DFT results

compound  space group  method  elastic constant (C44) [GPa]  elastic constant (C55) [GPa]  elastic constant (C66) [GPa]
Ag5 In1 Sc6  Cmmm, orthorhombic  r2SCAN meta-GGA  52.7  54.9  22.7
Na2 O3 Pt1  Fddd, orthorhombic  r2SCAN meta-GGA  49.4  90.1  58.1